compound	system	functional	remark	segregation energy relative to a substitutional site in bulk NiSi (negative = favorable segregation) [eV]
Cu on the Si site at the (101) twin boundary in MnP-type NiSi	substituting for Si 3.2 Å from the boundary plane, one solute atom per 1.01 nm²	r2SCAN meta-GGA	not checked against measurements	-0.11